Formula, Space group, Functional, Bulk modulus B [GPa]
brownmillerite C2A, -, r2SCAN meta-GGA, 155
Lu2ZnPtO6, P21/c, r2SCAN meta-GGA, 185